Q: What does SevenNet-0 (machine-learned potential) give for Ga5P4Bi in R3m, No. 160?
A: The elastic constant C44 is 9.22 GPa, the νH is 0.375, the longitudinal wave speed cL in a polycrystal is 3.960 km/s, the transverse acoustic velocity vT in polycrystalline form is 1.771 km/s and the ΘD (elastic) is 210.0 K.

Q: What does DFT-LDA give for NaScAg2Cl6 in R3 (remark: doubtful)?
A: The harmonic mean of the directional hole effective masses is 2.311 mₑ.

Task: estimate the r2SCAN meta-GGA result for Ag3AuAl4 in I4mm, No. 107.
Answer: mass per unit volume 7.915 g/cm³, avg. NN distance rNN 2.686 Å, lattice constant a 4.909 Å, unit-cell parameter c 10.94 Å, mean separation ⟨d⟩ between gold and its 6 closest neighbors 2.707 Å and mean separation ⟨d⟩ between silver and its 6 closest neighbors 2.733 Å

Q: What does PBEsol+U give for Fr2MnI4Cl2 in I4/mmm, No. 139?
A: The largest on-site spin moment is 3.968 μB.

Q: What does HSE06+D3(BJ) give for Bi2As3P3S12 in Pm, No. 6 (remark: doubtful: it includes the strain energy of another functional's geometry)?
A: The mixing enthalpy with respect to P21/m BiAs3S6 and P21/m BiP3S6 is -0.224 meV per atom.

Q: What does LAK give for BaLa3Pd in Pm-3m (remark: doubtful: it includes the strain energy of another functional's geometry)?
A: The ΔHf is -0.16 eV atom⁻¹.

Q: What does HSE06 hybrid DFT give for Pb6ZnSTe6 in R3m (remark: doubtful: the cells may differ in a second way, such as a distortion that only some of them made, so their differences needn't come from the stated change)?
A: The computed band gap is 0.73 eV.

Q: What does HSE06 hybrid DFT give for RbMgAsCl6 in P312, No. 149?
A: The computed band gap is 4.53 eV.

Q: What does DFT (PBEsol) give for Si6CSn3Ge2 in C2, No. 5?
A: The cell volume per atom is 21.4 Å³ per atom.

Q: What does r2SCAN meta-GGA give for TaVSn2 in Imm2, No. 44?
A: The mass per unit volume is 9.054 g/cm³, the avg. NN distance rNN is 2.790 Å, the lattice constant a is 9.466 Å, the b-axis lattice constant is 9.720 Å, the unit-cell parameter c is 5.613 Å and the mean separation ⟨d⟩ between vanadium and its 10 closest neighbors is 2.824 Å.

Q: What does PET-OMat-S (machine-learned potential) give for ZrCo2Zn in Fm-3m, No. 225?
A: The cell volume per atom is 13.7 Å³ per atom.

Q: What does mBJ give for Cs4NaLi3Se4 in I-42m?
A: The electron effective mass is 0.73 mₑ.